Calculated properties

Q: What does r²SCAN+rVV10 give for Cl2F5Fr3Hg2 [I4/mmm, #139]?
A: The nearest-neighbour Hg–F distance is 2.22 angstrom, the nearest-neighbour Hg–Cl distance is 2.51 angstrom and the nearest-neighbour Fr–F distance is 3.13 angstrom.

Q: What does r²SCAN give for AgFeZn2 [P4/mmm, #123]?
A: The nearest-neighbour Fe–Zn distance is 2.62 angstrom and the shortest Ag–Ag bond length is 2.71 angstrom.

Q: What does r²SCAN+U give for Co2F8NaZn [Cmmm, #65]?
A: The electron effective mass m* is 23.00 m_e.

Task: estimate the r²SCAN result for CSeY3 [C2/c, #15].
Answer: DOS at the Fermi level 0.40 per eV per atom

Q: What does r²SCAN give for Cr3Si-type triniobium aluminide?
A: The absorptive part of the interband relative permittivity at 3 eV is 22 and the absorptive part of the interband relative permittivity at 5 eV is 11.

Task: estimate the r²SCAN+rVV10 result for RbNaPoCl6 [P312].
Answer: abs(CQ) for Na 0.415 MHz, frequency of the uppermost Na NQR line 0.208 MHz, Po-site Vzz -0.114 ×10²¹ V/m², quadrupole asymmetry parameter for polonium 0.00, Cl-site Vzz 14.9 ×10²¹ V/m² and quadrupole asymmetry parameter for chlorine 0.11

Q: What does r²SCAN give for AgAlF6Fr2 [Fm-3m, #225]?
A: The ΔHf is -3.01 eV atom⁻¹.

Q: What does r²SCAN give for FeRh5Ti2 [Pbam, #55]?
A: The Ti-site Vzz is -0.66 ×10²¹ V/m², the quadrupole asymmetry parameter for titanium is 0.02, the abs(CQ) for Ti is 3.95 MHz, the frequency of the uppermost Ti NQR line is 0.846 MHz, the Fe-site Vzz is 1.92 ×10²¹ V/m² and the quadrupole asymmetry parameter for iron is 0.14.

Task: estimate the r²SCAN result for In6Sn2Zn [C2/m, #12].
Answer: L* 96, CIE 1976 a* coordinate 0.00, CIELAB b* (+ yellow, − blue) 0.00 and chroma in the CIE L*a*b* colour space 0.00

Task: estimate the r²SCAN shifted to the HSE06 gap result for AcMgPuO6 [P312].
Answer: zero-frequency electronic refractive index 2.13, high-frequency dielectric constant 4.55, refractive index n (λ = 589 nm) 2.24, birefringence Δn at long wavelengths 0.038, Δn at 589 nm 0.041 and Abbe number Vd 12

Task: estimate the r²SCAN result for InN2SnZr4 [P-6m2, #187].
Answer: ρλ along the worst axis 29.2 ×10⁻¹⁶ Ω m²

Task: estimate the r²SCAN+rVV10 result for Rb2Te4TlU [P2/m, #10].
Answer: Tl 6s PDOS at EF (states/eV/Tl atom) 0.68, Tl 6p PDOS at EF (states/eV/Tl atom) 0.019, U 6d PDOS at EF (states/eV/U atom) 0.27, U 5f PDOS at EF (states/eV/U atom) 0.83, Te 5s PDOS at EF (states/eV/Te atom) 0.005 and Te 5p PDOS at EF (states/eV/Te atom) 0.44

Task: estimate the r²SCAN result for CuHfPt [Cmcm, #63].
Answer: hyperbolic window width 0.00 eV and avg. Im ε_inter for λ from 800 to 2500 nm 30

Task: estimate the r²SCAN result for Ca2Li3O6Ta [C2/m, #12].
Answer: Ca-site Vzz 2.35 ×10²¹ V/m², quadrupole asymmetry parameter for calcium 0.14, abs(CQ) for Ca 2.32 MHz, frequency of the uppermost Ca NQR line 0.496 MHz, Ta-site Vzz 4.01 ×10²¹ V/m² and quadrupole asymmetry parameter for tantalum 0.85

Task: estimate the r²SCAN result for Rb2Li2ZrS4 [C2/m].
Answer: average QTAIM charge of Rb 0.81 e, average QTAIM charge of Li 0.87 e, average QTAIM charge of Zr 2.23 e and average QTAIM charge of S -1.40 e

Q: What does r²SCAN give for Ba5LaIn6 [Immm]?
A: The Ba 5d PDOS at EF (states/eV/Ba atom) is 0.45, the La 5d PDOS at EF (states/eV/La atom) is 0.80, the La 4f PDOS at EF (states/eV/La atom) is 0.081, the In 5s PDOS at EF (states/eV/In atom) is 0.042 and the In 5p PDOS at EF (states/eV/In atom) is 0.61.

Task: estimate the r²SCAN result for AgInMoO5 [C2/c].
Answer: average QTAIM charge of Ag 0.72 e, average QTAIM charge of In 2.02 e, average QTAIM charge of Mo 2.71 e and average QTAIM charge of O -1.09 e

Task: estimate the HSE result for CsO8TiW2 [C2/m, #12].
Answer: computed band gap Eg 2.10 eV

Q: What does r²SCAN+rVV10 give for C24H20N2O10 [P1]?
A: The energy separation between the two highest valence bands is 0.21 eV.

Task: estimate the r²SCAN+rVV10 shifted to the HSE06 gap result for C18H22Cl4N10O3Re2 [C2/m, #12].
Answer: zero-frequency electronic refractive index 1.78, high-frequency dielectric constant 3.17, refractive index n (λ = 589 nm) 1.82, birefringence Δn at long wavelengths 0.103, Δn at 589 nm 0.109 and photon energy hν at the 1 per micron onset of direct absorption 2.67 eV

Task: estimate the r²SCAN result for Ca2Sn3Zn2 [Cmcm, #63].
Answer: ΔHf -0.42 eV atom⁻¹

Task: estimate the r²SCAN result for Ni2RhZn [I4/mmm, #139].
Answer: Ni 3d PDOS per atom integrated over occupied states 8.9, DOS-weighted average of E − EF over occupied Ni 3d states -1.93 eV, Rh 4d PDOS per atom integrated over occupied states 8.6, DOS-weighted average of E − EF over occupied Rh 4d states -2.78 eV, Zn 3d PDOS per atom integrated over occupied states 10 and DOS-weighted average of E − EF over occupied Zn 3d states -7.33 eV

Task: estimate the r²SCAN result for Al2Fe3Ge3 [P-1, #2].
Answer: ΔHf -0.04 eV atom⁻¹

Task: estimate the r²SCAN+rVV10 result for Cl6KTl2Tm [R-3, #148].
Answer: ΔHf -2.04 eV atom⁻¹

Q: What does r²SCAN give for Au8InSb2 [P-1]?
A: The ρλ along the worst axis is 24.9 ×10⁻¹⁶ Ω m².

Task: estimate the r²SCAN+U+rVV10 result for Br4GeMn [C2/m, #12].
Answer: elastic stiffness constant C11 24.6 GPa, elastic stiffness constant C12 9.4 GPa, elastic stiffness constant C13 11.6 GPa, elastic stiffness constant C22 52.5 GPa, elastic stiffness constant C23 16.4 GPa and elastic stiffness constant C33 49.6 GPa

Q: What does r²SCAN+rVV10 shifted to the HSE06 gap give for NaCd2ScCl8 [P2/m]?
A: The refractive index at 589 nm at 34° to the c axis is 1.84, the index of refraction at 34° to the a-axis for a wavelength of 589 nm is 1.88 and the refractive index along the b axis at 589 nm is 1.89.

Q: What does r²SCAN+rVV10 give for C2H8ClNS [P2_1/c, #14]?
A: The electron DOS mass mde is 2.6 m_e, the effective density of states in the conduction band at 300 K is 1e+20 cm⁻³, the energy difference between the first and second conduction bands is 0.00 eV, the effective hole mass is 10 m_e, the hole DOS effective mass is 16 m_e and the effective valence band density of states (300 K) is 1.6e+21 cm⁻³.

Task: estimate the r²SCAN+rVV10 result for Br6LiRe [C2/m, #12].
Answer: Li-site Vzz 0.15 ×10²¹ V/m², quadrupole asymmetry parameter for lithium 0.10, abs(CQ) for Li 0.147 MHz, frequency of the uppermost Li NQR line 0.074 MHz, Re-site Vzz 6.47 ×10²¹ V/m² and quadrupole asymmetry parameter for rhenium 0.03

Task: estimate the r²SCAN+rVV10 result for barium perrhenate [P-3m1, #164].
Answer: electron effective mass m* 1.70 m_e

Q: What does r²SCAN give for the 99Ru Mössbauer resonance in BiGaO6Ru [P4_2nm, #102]?
A: The Ru isomer shift relative to Ru metal is -0.13 mm/s, the Ru Mössbauer quadrupole coupling constant e²qQ is 1.04 mm/s, the Ru-site Vzz is 13.4 ×10²¹ V/m² and the quadrupole asymmetry parameter for ruthenium is 0.03.

Task: estimate the r²SCAN+U result for Cl2Cu2O5Te2 [P-4, #81].
Answer: Cu-site Vzz -12.3 ×10²¹ V/m², quadrupole asymmetry parameter for copper 0.25, abs(CQ) for Cu 65.3 MHz, frequency of the uppermost Cu NQR line 33.0 MHz, Te-site Vzz -47.5 ×10²¹ V/m² and quadrupole asymmetry parameter for tellurium 0.44